First-principles data

An iridium-on-gallium substitution in ZB AsGa (charge +1, spin 1/2, about C3v symmetry, nucleus: As with 4 Ga at 2.45 to 2.46 Å, 6.22 Å from the atom with the most spin, mean of 3 alike) was studied in DD-PBE0 on HSE06 geometries (remark: sensitive to the k-mesh; the isotropic part lacks core polarization), where its ⁷⁵As isotropic hyperfine coupling constant a<sub>iso</sub> equals 43.5 MHz and its axial hyperfine interaction parameter b for ⁷⁵As (where A∥ = a + 2b) equals 5.85 MHz.

Within optB88-vdW//rev-vdW-DF2, the Ti(CH<sub>3</sub>)Cl<sub>3</sub> adsorbate on the silicon-terminated (111) face of C54-structured TiSi<sub>2</sub> already covered by 8.8 additional silicon atoms per square nanometer (slab area 1.36 × 10⁻¹⁴ cm² per cell) (remark: the same calculation in rev-vdW-DF2 missed its lab check on clean surfaces) is found to have an adsorbate binding energy (negative = attractive) of -0.61 eV.

An O atom (bonded to 2 In and 1 Zn; 2.22 Å from the defect) at an O vacancy (charge +2; the missing O was bonded to 2 In and 2 Zn; nearest metals Zn at 2.1 Å, In at 2.2 Å, In at 2.4 Å, Zn at 3.1 Å and In at 3.8 Å) in non-crystalline In–Ga–Zn oxide with [In]:[Ga]:[Zn] = 3:1:1 was studied in HSE06 on r²SCAN geometries (remark: such values missed their lab check; a learned potential made the glass), where its oxygen-17 quadrupolar coupling C_Q equals 6.03 MHz.

Zn replacing Ni at a (011) twin boundary in NiSi (MnP-type) (with 1.51 solute atoms per square nanometre) was studied in DFT (PBEsol) (remark: not checked against measurements), where its segregation energy at the most favourable site relative to the corresponding bulk NiSi site, negative if bound equals -0.55 eV.

In_Al at the Al core of the 90° Shockley partial dislocation in AlAs (F-43m, #216) (Burgers vector 1/6⟨112⟩, line along ⟨110⟩, glide plane (111), core structure: glide set, with the double-period reconstruction, one defect per 16.1 Å of line) was studied in dielectric-dependent r²SCAN hybrid on r²SCAN geometries (remark: the same calculation in r2SCAN missed its lab check in Si), where its dislocation binding energy of the defect with charge 0, positive if attractive equals 0.34 eV.

Within r²SCAN on HSE06 geometries, Zn on Mg's site in MgO (Fm-3m) (charge +1, spin 1/2, about D2h symmetry, nucleus: O with 6 Mg at 2.08 to 2.12 Å, 3.0 Å from the atom with the most spin, mean of 4 alike) (remark: in a test radical the isotropic part was over 25% off the all-electron value) is found to have a ¹⁷O isotropic hyperfine coupling constant of -1.45 MHz and an anisotropic ¹⁷O hyperfine coupling constant b (A∥ = a + 2b) of -2.27 MHz.

The 28 In atoms in amorphous In-Ga-Zn oxide (In:Ga:Zn = 2:1:2) (defect-free, quenched sample 5) was studied in r²SCAN with semicore states (remark: such values missed their lab check, which had only other elements; a learned potential made the glass), where its mean absolute ¹¹⁵In quadrupolar coupling constant C_Q over all sites equals 208 MHz, its mean absolute ¹¹⁵In quadrupolar coupling constant C_Q over the 17 sites coordinated by 5 O atoms equals 233 MHz and its mean absolute ¹¹⁵In quadrupolar coupling constant C_Q over the 9 sites coordinated by 6 O atoms equals 175 MHz.

Within HSE06 on r²SCAN geometries, Cu_Al at the Sb core of the 30° Shockley partial dislocation in AlSb (F-43m, #216) (Burgers vector 1/6⟨112⟩, line along ⟨110⟩, glide plane (111), core structure: glide set, with its core atoms paired along the line, one defect per 17.5 Å of line) (remark: not checked against measurements; includes the potential of a charged line, which depends on the cell) is found to have a 0/-1 charge-state transition energy at the dislocation core, referenced to the bulk valence band edge of 0.31 eV and a -1/-2 charge-state transition energy at the dislocation core, referenced to the bulk valence band edge of 0.73 eV.

Within DFT (PBEsol), Pd randomly substituted for Cu in Cu (Fm-3m, #225) (5.8 for every 100 atomic sites of the perfect crystal) is found to have a shortest Pd–Pd distance of 2.64 Å, a minimum Pd–Cu nearest-neighbor distance of 2.51 Å and a shortest Cu–Cu distance of 2.46 Å.

Within r2SCAN meta-GGA, the phosphorus–magnesium complex (P<sub>C</sub>–Mg<sub>Si</sub>) in 4H-CSi (on the quasi-cubic site of C and the quasi-cubic site of Si, net spin 1 μB at charge 0 and 0 μB at charge -1) is found to have a mass-weighted displacement ΔQ between charge states 0 and -1 of 0.74 amu^½ Å and a peak atomic displacement for the 0/-1 charge-state pair of 0.06 Å.

H_i near the a-HfO<sub>2</sub>/a-Al<sub>2</sub>O<sub>3</sub> interface (host a-Al<sub>2</sub>O<sub>3</sub>, depth from interface 1: 1.1 Å, bonded neighbors: 1 O at q = +1, 1 Al and 1 Hf at q = -1) was studied in TASK (remark: one site in one model; its depth differs with its charge; the same calculation in HSE06 missed its lab check), where its effective electron correlation energy, U_eff, of the defect in charge state 0 equals -3.42 eV.

Within PBE0-D3(BJ)/SMD//B3LYP-D4, aqueous Si-N scission of Si(NH<sub>2</sub>)F<sub>2</sub>-N(SiH<sub>3</sub>)<sub>2</sub> (SiN cluster model) by 2 HF (3 more waters included explicitly, 1 mol dm⁻³ etchant with its components already associated, proceeds associatively) (remark: this method missed its lab check; rough, as its top isn't a saddle; ωB97M-V's Si-N barriers are far below those from measured etch rates) is found to have a largest free energy barrier at 25 °C measured from the reactants or any preceding minimum of 38.3 kJ mol⁻¹ and a log10 of the reaction rate per bond in 1/s from the Eyring equation at 25 °C with the preassociated etchant complex at 1 M of 6.1.

Within r²SCAN on r²SCAN+rVV10 geometries, a Cl atom (bonded to Si) of intact adsorbed SiCl4 on bare W(110) surface (adsorbed at an areal density of 0.88/nm²) (remark: at best metastable, as a reacted form is lower; a charge-transfer final state, so the main line may lie higher) is found to have an atoms-in-molecules (AIM) charge on Cl with the core vacancy present and its charge counted of -0.10 e and a Bader electrons gained by the adsorbate upon core-hole creation (overestimates the charge transfer) of 0.81.

Within PBEsol on HSE06 geometries, the silicon–nitrogen complex (Si<sub>Al</sub>–N<sub>O</sub>) in α-Al<sub>2</sub>O<sub>3</sub> (R-3c, #167) (charge +1, spin 1/2, about C1 symmetry, nucleus: O with 4 Al at 1.85 to 2.03 Å, 2.72 Å from the atom with the most spin) is found to have a ¹⁷O isotropic hyperfine coupling constant of -8.61 MHz, an anisotropic ¹⁷O hyperfine coupling constant b (A∥ = a + 2b) of -8.27 MHz, a ¹⁷O quadrupolar coupling constant C<sub>Q</sub> of 2.21 MHz and a Voronoi spin population of the atom of 0.050 electrons.

The N PKA in BN (hexagonal BN structure, atom with 3 B neighbours, 192 atoms at 0 K, lattice from r2SCAN+rVV10, recoil direction [0.16 -1 0.84 0.47] (60° from a bond), passing 1.0 Å from the N atom 4.2 Å along the path, one run with a 24.8 eV recoil) was studied in HSE06 on r²SCAN geometries (remark: not checked against measurements), where its stored energy E<sub>stored</sub> of the displacement damage after structural relaxation equals 11.11 eV.

Within r2SCAN meta-GGA, substitutional P at the Ru site of the Σ5 (310)[001] symmetric tilt grain boundary in CsCl-type RuAl (Ru substitutional site, 0.5 Å off the boundary plane, 1 solute/0.84 nm²) (remark: not checked against measurements) is found to have a solute binding energy relative to a substitutional site in bulk RuAl, negative if bound of -0.46 eV.

Within DFT (PBEsol), antipolar orthorhombic (Pbca) Hf0.5Zr0.5O2 with Gd on 12.5% of the cation sites and compensating vacancies on 3.12% of the O sites (clamped to the polar phase's (111) plane at +2% biaxial strain, in its own lowest orientation, one quasi-random Hf14Zr14Gd4O62 cell) (remark: not checked against measurements; 4f levels left out) is found to have a calculated E<sub>gap</sub> (counting any defect levels) of 3.8 eV.

A scandium-on-yttrium substitution in cubic O<sub>3</sub>Y<sub>2</sub> (Ia-3, #206) (most favourable atomic arrangement for each defect charge) was studied in DD-r²SCAN (remark: the supercell may bias an open shell's anisotropy; not checked against measurements), where its minimum dE_f/dε over defect orientations for biaxial tensile strain in the (001) plane, q = +1, E<sub>F</sub> at the VBM equals 31 meV/%, its upper bound over defect orientations of the formation energy change per unit tensile biaxial strain in the (001) plane, charge +1, Fermi level at VBM equals 90 meV/%, its minimum ∂E<sub>form</sub>/∂ε over orientations, uniaxial tension along [110] with lateral relaxation, charge state +1, Fermi level at E<sub>v</sub> equals 5 meV/% and its max. dE_f/dε over orientations (uniaxial stress ∥ [110], tensile ε > 0, q = +1, E<sub>F</sub> = E<sub>VBM</sub>) equals 40 meV/%.

the aqueous conversion of [La(C2H3O2)(OH)(H2O)7]⁺ (capped square antiprismatic, singlet, ligand bound by 1 carboxyl O) to [La(C2H3O2)(OH)(H2O)6]⁺ (dodecahedral, singlet, ligand bound by 1 carboxyl O) (balanced by liquid water; ligand, in any protonation state: acetate) was studied in LC-ωPBE-D3(BJ)/SMD//B3LYP-D4 with no outer waters (remark: not checked against measurements), where its ΔG° at 25 °C equals -5.8 kJ mol⁻¹.

The O PKA in GaInO<sub>4</sub>Zn (layered, Ga/Zn-ordered, axes b < a < c, PKA bonded to 1 Ga and 3 In, 182-atom supercell, 0 K, recoil ~3° off [-100], 28° from the closest bond direction, impact parameter 1.1 Å to the In atom 2.0 Å ahead, single trajectory, recoil energy 22.6 eV) was studied in r²SCAN molecular dynamics (remark: may be off, as a trajectory didn't conserve energy well; may depend on the k-points and the cell's size), where its ΔE<sub>pot</sub> at 311.6 fs (relative to the pristine crystal) equals 11.58 eV.

Within CCSD(T)//ωB97X-D3(BJ), the gas-phase protolysis RhCl3 + H2O2 → Rh(OOH)Cl2 + HCl (remark: the same calculation in ωB97M-V missed its lab check on activation energies; the saddle lies below the separated products; a ground state's spin is unsure; its basis overbinds saddles with such heavy atoms, so the barrier is probably too low) is found to have an enthalpy of the singlet transition state relative to the separated reactants at 298 K of -39.5 kJ mol⁻¹.

A surface O atom (bonded to 2 Zr, and to Ta of the adsorbate; 0.1 Å above the adsorbate-free surface's top heavy atom) beside intact adsorbed TaCl5 on bare monoclinic-phase ZrO<sub>2</sub> (-111) substrate (adsorbed at an areal density of 0.75/nm²) was studied in HSE06 ΔSCF on r²SCAN+rVV10 geometries (remark: its lab check passed, but had no case like this), where its binding energy E<sub>b</sub> of the oxygen 1s level with respect to the vacuum level of the surface without adsorbates (calibrated to one measured line) equals 535.81 eV and its O 1s CLS relative to the substrate component equals 0.64 eV.

Within HSE06 on r²SCAN geometries, an H atom (neighbours Ga at 1.60 Å (which has 3 O); nearest O at 2.73 and 2.73 Å) at an O vacancy holding one H (charge 0; as H on metal; the missing O was bonded to 3 Ga; nearest metals Ga at 1.7 Å, Ga at 1.9 Å, Ga at 2.3 Å, Zn at 3.4 Å and Zn at 3.7 Å) in non-crystalline Ga-Zn oxide of metal composition Ga:Zn = 1:2 (remark: a learned potential made the glass; it may ionize in a larger cell; this form is never the stable one in HSE06) is found to have a N<sub>s</sub>↑ − N<sub>s</sub>↓ in the atom's PAW sphere of 0.021 electrons.

Ga on Al's site next to a vacancy of N in wurtzite AlN (P63mc) (charge -2, spin 1/2, about Cs symmetry, nucleus: Al with 4 N at 1.88 to 1.91 Å, 3.32 Å from the atom with the most spin, mean of 2 alike) was studied in PBEsol on HSE06 geometries, where its ²⁷Al C<sub>Q</sub> equals -2.89 MHz and its Voronoi spin population of the atom equals 0.007 electrons.

Within r2SCAN meta-GGA, the 13 O atoms (those within 4 Å of the defect) at interstitial H (charge -1; as H on metal; nearest metals Zn at 1.6 Å, Zn at 1.8 Å, Zn at 2.6 Å, Ga at 2.9 Å and Ga at 3.4 Å) in non-crystalline In–Ga–Zn oxide with [In]:[Ga]:[Zn] = 1:3:6 (remark: not checked against measurements; a learned potential made the glass; usually not the lowest form at this charge; includes a lasting rearrangement of the glass; without the cell's charged background, about 0.2 eV higher per unit of positive charge) is found to have an initial-state ⟨E<sub>B</sub>(defect) − E<sub>B</sub>(no defect)⟩ for the O 1s level of the same atoms of -0.08 eV.

Within RPBE//rev-vdW-DF2, BH<sub>3</sub>* dissociating to BH<sub>2</sub>* + H* on Ru(10-15) at 2.4 Me-amd/nm² (1.69 nm² cell, Me-amd: N,N'-dimethylacetamidinate) (remark: any barrier to entering the layer is left out; the top lies below the separated reactants or products) is found to have a TS energy vs. gas-phase reactant of -2.15 eV.

Al on Ti's site next to interstitial H in rutile TiO2 (P42/mnm) (charge 0, atom: O with 2 Ti at 1.89 to 1.96 Å and 1 Al at 1.91 Å, 1.9 Å from the defect) was studied in HSE06 ΔSCF on r²SCAN geometries (remark: such values missed their lab check), where its O 1s core-level shift relative to the perfect crystal equals -0.03 eV.

Within B3LYP-D4/C-PCM, the second intermediate state on the reaction path for Ga–As bond rupture by HF in water-solvated Ga(OH)<sub>2</sub>(H<sub>2</sub>O)-AsH<sub>2</sub> (cluster model for GaAs) (4 further explicit waters, etchant at 1 mol/L, a path on which the metal first binds the new group; at this point: with the bond whole and a new group other than water on the metal) is found to have a Ga–As(leaving group) distance of 2.786 Å, a Ga–F bond distance (new bond) of 1.836 Å and a ∠(new ligand–central atom–leaving group) of 86 degrees.

An O atom (neighbours Ga at 1.81 Å (which has 4 O), Ga at 1.89 Å (6 O), In at 2.03 Å (5 O); 2.52 Å from the defect) at an O vacancy (charge 0; the missing O was bonded to 2 In and 2 Ga; nearest metals Ga at 1.8 Å, In at 1.8 Å, Ga at 2.2 Å, In at 2.8 Å and Ga at 3.5 Å) in non-crystalline In-Ga oxide of metal composition In:Ga = 1:2 (smeared by 1 eV, energy axis anchored to the peak position measured for ZnO) was studied in r²SCAN with a full core hole (remark: not checked against measurements; a learned potential made the glass; includes a lasting rearrangement of the glass), where its O K-edge σ<sub>abs</sub> at peak 1 of 2 equals 0.85 Mb and its O K-edge XAS peak cross-section (peak 2 of 2) equals 1.12 Mb.

an O vacancy near the interface of amorphous Al<sub>2</sub>O<sub>3</sub> on monolayer WSe<sub>2</sub> (site in the amorphous Al<sub>2</sub>O<sub>3</sub> film, 4.1 Å off interface 1, CN = 4 (Al)) was studied in HISS (remark: one site in one model; includes a wider rearrangement of the stack; not converged with the cell's size; an unsure charge correction; a lower structure may be missing; the same calculation in HSE06 missed its lab check), where its effective electron correlation energy, U_eff, of the defect in charge state +1 equals -0.91 eV.

An In atom (bonded to 6 O; 3.42 Å from the defect) at interstitial H (charge +1; as a hydroxyl; nearest metals In at 2.6 Å, In at 2.7 Å, In at 3.1 Å, In at 3.3 Å and In at 3.4 Å) in non-crystalline In<sub>2</sub>O<sub>3</sub> was studied in HSE06 on r²SCAN geometries (remark: such values missed their lab check, which had only other elements; a learned potential made the glass; includes a lasting rearrangement of the glass), where its ¹¹⁵In quadrupolar coupling constant C_Q equals 136 MHz.

Within rev-vdW-DF2, the reaction Al(CH3CH(CH2)CH3)2* + Ni(tmeda)Cl2* → Al(CH3CH(CH2)CH3)2Cl* + Ni(tmeda)Cl* on Al/Ni-terminated NiAl(110) (tmeda: tetramethylethylenediamine) (remark: this method puts whole depositions too far uphill) is found to have a ΔE of reaction with adsorbates at infinite separation of -1.15 eV.